We ran ωB97X-D3(BJ) on gaseous TMCTS⁺ (doublet, cation of: 2,4,6,8-tetramethylcyclotetrasiloxane) and found that its shortest Si-O bond length is 1.572 Å and its longest Si-O bond length is 1.698 Å. When gaseous (SiH2O)3⁺ (doublet, cation of: cyclotrisiloxane) is calculated with ωB97X-D3(BJ), the shortest Si-O bond length is 1.577 Å, the longest Si-O bond length is 1.715 Å, the shortest Si-H bond length is 1.466 Å and the longest Si-H bond length is 1.570 Å.